Relaxed structures from a DFT study of SiN(C(CH3)(NCH3))(CH3) adsorbed on Ni/Si-terminated NiSi(010) (axes b < a < c)

They can include metastable forms and reference structures, such as a clean host or a free molecule. Learned potentials proposed many of the starting structures, and made any amorphous part.

A slab (C4H9N2Ni40Si41), relaxed in rev-vdW-DF2 with the first 32 atoms held:
96
Lattice="11.2008 0 0 -5.6004 10.3126 0 0 0 25" pbc="T T F"
Ni 1.742 0.04 6
Ni 7.342 0.04 6
Si -0.473 0.931 6
Si 5.128 0.931 6
Ni 1.058 2.618 6
Ni 6.659 2.618 6
Si 3.273 3.509 6
Si 8.873 3.509 6
Ni 1.742 5.196 6
Ni 7.343 5.196 6
Si -0.473 6.087 6
Si 5.128 6.087 6
Ni 1.058 7.774 6
Ni 6.659 7.774 6
Si -2.328 8.666 6
Si 3.273 8.666 6
Si 2.328 1.647 7.682
Si 7.928 1.647 7.682
Ni -1.058 2.538 7.682
Ni 4.542 2.538 7.682
Si 0.473 4.225 7.682
Si 6.073 4.225 7.682
Ni -1.742 5.117 7.682
Ni 3.858 5.117 7.682
Si -3.273 6.803 7.682
Si 2.328 6.803 7.682
Ni -1.058 7.695 7.682
Ni 4.542 7.695 7.682
Si 0.473 9.382 7.682
Si 6.073 9.382 7.682
Ni -1.742 10.273 7.682
Ni 3.858 10.273 7.682
Si 5.155 0.936 9.331
Si 3.225 3.496 9.325
Si 5.15 6.12 9.314
Ni 1.058 7.786 9.349
Ni 6.657 7.805 9.323
Si -2.328 8.67 9.341
Ni 1.741 0.046 9.378
Ni 7.369 0.051 9.35
Si -0.475 0.957 9.375
Ni 1.031 2.635 9.388
Ni 6.687 2.619 9.39
Si 8.917 3.501 9.404
Ni 1.708 5.205 9.382
Ni 7.365 5.188 9.371
Si -0.475 6.088 9.355
Si 3.299 8.686 9.363
Si 5.953 4.234 10.941
Ni 3.82 5.137 10.902
Si 2.351 1.636 11.042
Ni 4.496 2.515 10.983
Si -3.252 6.83 10.953
Si 2.36 6.857 11.014
Ni -1.06 7.68 11.027
Ni 4.56 7.694 11.043
Si 0.454 9.38 10.997
Ni -1.714 10.267 10.977
Si 7.972 1.631 11.061
Si 0.462 4.236 11.108
Ni -1.711 5.117 11.073
Si 6.164 9.272 11.116
Ni 3.936 10.287 11.073
Ni -1.1 2.583 11.235
Ni 7.314 0.068 12.542
Ni 6.571 2.656 12.463
Ni 7.241 5.201 12.489
Si -0.181 0.902 12.565
Ni 1.173 2.689 12.605
Ni 1.823 5.274 12.558
Si 5.098 6.003 12.642
Ni 1.117 7.882 12.558
Ni -3.722 10.311 12.598
Si 5.175 0.884 12.673
Si 3.308 3.547 12.688
Si -0.289 6.158 12.729
Ni 6.792 7.651 12.703
Si 3.235 8.684 12.686
Si -2.254 8.618 12.779
Si 8.648 3.516 12.865
Si -2.431 6.238 13.68
H 8.991 1.294 14.275
N 9.103 3.352 14.685
C 9.22 1.951 15.126
N -2.392 5.577 15.389
H 10.238 1.715 15.474
C -2.157 4.285 15.655
H 8.488 1.713 15.911
H -2.9 7.502 16.01
C -2.545 6.565 16.462
H -1.587 6.777 16.963
C -1.959 3.864 17.085
H -1.188 3.089 17.163
H -3.289 6.245 17.204
H 8.309 3.446 17.498
H -1.66 4.708 17.712

A slab (C4H9N2Ni40Si41), relaxed in rev-vdW-DF2 with the first 32 atoms held:
96
Lattice="11.2008 0 0 -5.6004 10.3126 0 0 0 25" pbc="T T F"
Ni 1.742 0.04 6
Ni 7.342 0.04 6
Si -0.473 0.931 6
Si 5.128 0.931 6
Ni 1.058 2.618 6
Ni 6.659 2.618 6
Si 3.273 3.509 6
Si 8.873 3.509 6
Ni 1.742 5.196 6
Ni 7.343 5.196 6
Si -0.473 6.087 6
Si 5.128 6.087 6
Ni 1.058 7.774 6
Ni 6.659 7.774 6
Si -2.328 8.666 6
Si 3.273 8.666 6
Si 2.328 1.647 7.682
Si 7.928 1.647 7.682
Ni -1.058 2.538 7.682
Ni 4.542 2.538 7.682
Si 0.473 4.225 7.682
Si 6.073 4.225 7.682
Ni -1.742 5.117 7.682
Ni 3.858 5.117 7.682
Si -3.273 6.803 7.682
Si 2.328 6.803 7.682
Ni -1.058 7.695 7.682
Ni 4.542 7.695 7.682
Si 0.473 9.382 7.682
Si 6.073 9.382 7.682
Ni -1.742 10.273 7.682
Ni 3.858 10.273 7.682
Ni 7.325 0.044 9.33
Ni 1.789 0.059 9.345
Si -0.398 0.961 9.271
Ni 6.61 2.619 9.328
Si 3.26 3.535 9.343
Si 8.821 3.533 9.314
Ni 1.032 7.777 9.339
Si 3.211 8.631 9.28
Si 5.08 0.891 9.433
Ni 1.079 2.652 9.376
Ni 1.722 5.22 9.426
Ni 7.325 5.213 9.412
Si 5.148 6.041 9.353
Si -0.495 6.097 9.366
Ni 6.69 7.784 9.381
Si -2.295 8.708 9.37
Ni 3.907 10.253 10.772
Si 7.94 1.623 10.937
Ni -1.128 2.534 10.911
Ni 4.551 7.672 10.88
Ni 4.495 2.521 10.98
Si 0.37 4.242 11.037
Ni -1.064 7.737 11.03
Si 0.566 9.37 11.024
Si 6.038 9.424 10.966
Si 2.351 1.587 11.065
Si 6.048 4.122 11.104
Ni -1.752 5.138 11.059
Ni 3.844 5.103 11.095
Si -3.237 6.849 11.088
Si 2.353 6.874 11.062
Ni 4.069 0.029 11.5
Ni 0.877 2.581 12.446
Ni 7.783 0.018 12.525
Ni 7.327 5.215 12.531
Ni 1.638 5.303 12.528
Ni 6.559 7.873 12.519
Ni 1.622 0.084 12.6
Si 10.573 0.828 12.634
Ni 6.637 2.392 12.599
Si 8.704 3.412 12.568
Si 5.215 6.082 12.627
Si 2.944 3.517 12.659
Si -0.42 6.227 12.713
Ni 1.183 7.925 12.697
Si 3.52 8.555 12.724
Si -2.475 8.641 12.754
Si 4.42 1.831 13.228
Si 0.151 10.269 13.31
N -1.234 6.634 14.226
C -1.442 8.069 14.346
N -0.077 8.758 14.284
H -1.188 4.704 15.014
C -1.447 5.722 15.34
H 1.693 9.089 15.39
H -3.247 8.047 15.54
C 0.695 8.657 15.545
C -2.233 8.472 15.587
H -2.331 9.568 15.623
H -2.504 5.705 15.66
H 0.816 7.597 15.814
H -0.82 5.958 16.218
H 0.205 9.193 16.375
H -1.764 8.135 16.524

A slab (C4H9N2Ni40Si41), relaxed in rev-vdW-DF2 with the first 32 atoms held:
96
Lattice="11.2008 0 0 -5.6004 10.3126 0 0 0 25" pbc="T T F"
Ni 1.742 0.04 6
Ni 7.342 0.04 6
Si -0.473 0.931 6
Si 5.128 0.931 6
Ni 1.058 2.618 6
Ni 6.659 2.618 6
Si 3.273 3.509 6
Si 8.873 3.509 6
Ni 1.742 5.196 6
Ni 7.343 5.196 6
Si -0.473 6.087 6
Si 5.128 6.087 6
Ni 1.058 7.774 6
Ni 6.659 7.774 6
Si -2.328 8.666 6
Si 3.273 8.666 6
Si 2.328 1.647 7.682
Si 7.928 1.647 7.682
Ni -1.058 2.538 7.682
Ni 4.542 2.538 7.682
Si 0.473 4.225 7.682
Si 6.073 4.225 7.682
Ni -1.742 5.117 7.682
Ni 3.858 5.117 7.682
Si -3.273 6.803 7.682
Si 2.328 6.803 7.682
Ni -1.058 7.695 7.682
Ni 4.542 7.695 7.682
Si 0.473 9.382 7.682
Si 6.073 9.382 7.682
Ni -1.742 10.273 7.682
Ni 3.858 10.273 7.682
Si 5.154 0.936 9.331
Si 3.225 3.496 9.325
Si 5.149 6.121 9.315
Ni 1.057 7.786 9.349
Ni 6.657 7.806 9.322
Si -2.328 8.671 9.341
Ni 1.74 0.046 9.378
Ni 7.368 0.051 9.351
Si -0.476 0.958 9.375
Ni 1.031 2.635 9.388
Ni 6.687 2.619 9.389
Si 8.917 3.501 9.403
Ni 1.708 5.205 9.382
Ni 7.364 5.188 9.372
Si -0.475 6.088 9.355
Si 3.298 8.686 9.363
Si 5.951 4.234 10.94
Ni 3.819 5.137 10.902
Si 2.35 1.636 11.042
Ni 4.494 2.514 10.983
Si -3.251 6.832 10.951
Si 2.359 6.857 11.015
Ni -1.06 7.68 11.027
Ni 4.558 7.694 11.043
Si 0.454 9.379 10.998
Ni -1.714 10.267 10.978
Si 7.972 1.631 11.061
Si 0.461 4.236 11.108
Ni -1.711 5.118 11.073
Si 6.162 9.273 11.114
Ni 3.935 10.287 11.073
Ni -1.101 2.583 11.236
Ni 7.315 0.068 12.543
Ni 6.571 2.656 12.461
Ni 7.24 5.202 12.483
Si -0.183 0.902 12.567
Ni 1.171 2.689 12.605
Ni 1.822 5.274 12.558
Si 5.097 6.003 12.641
Ni 1.116 7.881 12.559
Ni -3.725 10.311 12.599
Si 5.176 0.884 12.674
Si 3.307 3.546 12.688
Si -0.29 6.156 12.732
Ni 6.789 7.652 12.7
Si 3.235 8.683 12.687
Si -2.256 8.619 12.779
Si 8.646 3.518 12.862
Si -2.435 6.243 13.677
H 9.003 1.3 14.273
N 9.09 3.358 14.686
C 9.215 1.958 15.127
N -2.423 5.582 15.386
H 10.23 1.731 15.489
C -2.191 4.29 15.655
H 8.474 1.711 15.902
H -2.954 7.504 15.995
C -2.611 6.567 16.456
H -1.669 6.78 16.986
C -2.024 3.868 17.09
H -1.248 3.1 17.184
H -3.377 6.245 17.175
H 8.238 3.439 17.478
H -1.748 4.713 17.726

A slab (C4H9N2Ni40Si41), relaxed in rev-vdW-DF2 with the first 32 atoms held:
96
Lattice="11.2008 0 0 -5.6004 10.3126 0 0 0 25" pbc="T T F"
Ni 1.742 0.04 6
Ni 7.342 0.04 6
Si -0.473 0.931 6
Si 5.128 0.931 6
Ni 1.058 2.618 6
Ni 6.659 2.618 6
Si 3.273 3.509 6
Si 8.873 3.509 6
Ni 1.742 5.196 6
Ni 7.343 5.196 6
Si -0.473 6.087 6
Si 5.128 6.087 6
Ni 1.058 7.774 6
Ni 6.659 7.774 6
Si -2.328 8.666 6
Si 3.273 8.666 6
Si 2.328 1.647 7.682
Si 7.928 1.647 7.682
Ni -1.058 2.538 7.682
Ni 4.542 2.538 7.682
Si 0.473 4.225 7.682
Si 6.073 4.225 7.682
Ni -1.742 5.117 7.682
Ni 3.858 5.117 7.682
Si -3.273 6.803 7.682
Si 2.328 6.803 7.682
Ni -1.058 7.695 7.682
Ni 4.542 7.695 7.682
Si 0.473 9.382 7.682
Si 6.073 9.382 7.682
Ni -1.742 10.273 7.682
Ni 3.858 10.273 7.682
Si -0.446 0.94 9.339
Si 8.861 3.513 9.338
Ni 7.346 5.193 9.328
Si 5.142 6.093 9.334
Ni 1.075 7.794 9.348
Ni 6.659 7.793 9.345
Ni 1.758 0.048 9.398
Ni 7.338 0.04 9.355
Si 5.099 0.926 9.391
Ni 1.06 2.641 9.353
Ni 6.645 2.618 9.363
Si 3.262 3.512 9.354
Ni 1.735 5.217 9.382
Si -0.463 6.127 9.354
Si -2.305 8.692 9.393
Si 3.29 8.67 9.354
Si 7.969 1.644 10.995
Ni -1.063 2.563 10.995
Si 6.054 4.247 11.022
Ni -1.715 5.125 10.997
Ni 3.867 5.12 11.004
Si -3.282 6.757 10.952
Si 2.382 6.835 11.027
Ni 4.583 7.666 11.038
Si 0.485 9.344 11.04
Ni 3.893 10.269 10.986
Si 2.326 1.667 11.055
Ni 4.509 2.549 11.069
Si 0.451 4.247 11.057
Ni -1.1 7.71 11.098
Si 6.06 9.346 11.059
Ni -1.721 10.27 11.18
Ni 1.641 0.111 12.545
Ni 7.443 0.059 12.541
Ni 6.702 2.681 12.535
Si 5.364 0.935 12.584
Ni 1.021 2.666 12.593
Ni 1.76 5.272 12.561
Ni 6.766 7.72 12.638
Ni 1.168 7.853 12.586
Si -0.486 0.927 12.698
Si 8.821 3.42 12.682
Si 3.169 3.528 12.693
Ni 7.349 5.19 12.672
Si 5.179 6.027 12.69
Si -0.328 6.145 12.72
Si 3.322 8.643 12.733
Si -2.367 8.888 12.993
Si -2.441 6.573 13.673
H 3.417 0.982 14.449
N -1.978 9.241 14.83
C 3.682 0.324 15.289
N -2.293 7.018 15.442
H 4.69 0.6 15.637
C -2.025 8.288 15.775
H -2.661 5.026 15.919
H 2.948 0.515 16.086
C -2.336 5.942 16.433
H -1.343 5.75 16.87
H -3.058 6.155 17.234
C -1.806 8.649 17.216
H -1.048 9.435 17.311
H -2.74 9.031 17.661
H -1.484 7.781 17.799

A slab (C4H9N2Ni40Si41), relaxed in rev-vdW-DF2 with the first 32 atoms held:
96
Lattice="11.2008 0 0 -5.6004 10.3126 0 0 0 25" pbc="T T F"
Ni 1.742 0.04 6
Ni 7.342 0.04 6
Si -0.473 0.931 6
Si 5.128 0.931 6
Ni 1.058 2.618 6
Ni 6.659 2.618 6
Si 3.273 3.509 6
Si 8.873 3.509 6
Ni 1.742 5.196 6
Ni 7.343 5.196 6
Si -0.473 6.087 6
Si 5.128 6.087 6
Ni 1.058 7.774 6
Ni 6.659 7.774 6
Si -2.328 8.666 6
Si 3.273 8.666 6
Si 2.328 1.647 7.682
Si 7.928 1.647 7.682
Ni -1.058 2.538 7.682
Ni 4.542 2.538 7.682
Si 0.473 4.225 7.682
Si 6.073 4.225 7.682
Ni -1.742 5.117 7.682
Ni 3.858 5.117 7.682
Si -3.273 6.803 7.682
Si 2.328 6.803 7.682
Ni -1.058 7.695 7.682
Ni 4.542 7.695 7.682
Si 0.473 9.382 7.682
Si 6.073 9.382 7.682
Ni -1.742 10.273 7.682
Ni 3.858 10.273 7.682
Ni 6.638 2.615 9.339
Si 8.83 3.507 9.304
Si -0.401 6.104 9.292
Ni 6.619 7.786 9.344
Si -2.378 8.701 9.302
Ni 7.353 0.037 9.356
Ni 1.728 0.056 9.371
Si -0.454 0.896 9.356
Si 5.089 0.96 9.377
Ni 1.077 2.623 9.4
Si 3.28 3.509 9.372
Ni 1.783 5.209 9.355
Ni 7.321 5.212 9.361
Si 5.104 6.096 9.37
Ni 1.101 7.801 9.393
Si 3.305 8.655 9.384
Ni -1.051 2.533 10.92
Ni -1.713 5.136 10.86
Ni -1.089 7.727 10.879
Si 7.986 1.642 10.984
Si 6.081 4.175 11.005
Si 0.411 4.277 10.984
Si -3.257 6.853 10.983
Si 0.407 9.438 10.995
Si 2.306 1.611 11.113
Ni 4.468 2.569 11.117
Ni 3.892 5.108 11.091
Si 2.347 6.779 11.108
Ni 4.512 7.634 11.134
Si 6.079 9.3 11.082
Ni 3.884 10.24 11.067
Ni -1.765 10.279 11.063
Ni 7.549 5.171 12.419
Ni 7.275 0.146 12.53
Ni 6.734 2.643 12.526
Ni 0.997 2.713 12.517
Ni 0.935 7.84 12.478
Si -0.403 0.947 12.638
Ni 1.488 5.317 12.603
Ni -3.886 10.312 12.636
Si 5.183 0.972 12.678
Si 8.919 3.408 12.658
Si 3.081 3.701 12.745
Si -0.664 6.165 12.662
Ni 6.671 7.691 12.718
Si -2.373 8.545 12.663
Si 3.052 8.742 12.709
Si 5.408 5.765 12.754
Si 4.832 7.965 13.995
N 3.64 4.199 14.341
C 4.662 5.235 14.486
N 4.099 6.588 14.814
H 6.183 3.864 15.233
H 2.389 2.793 15.254
H 2.097 6.072 15.29
C 3.28 3.388 15.506
C 5.75 4.844 15.489
H 6.559 5.587 15.473
C 2.932 6.683 15.678
H 2.59 7.728 15.713
H 4.088 2.688 15.784
H 3.038 4.01 16.381
H 5.346 4.797 16.514
H 3.161 6.359 16.709
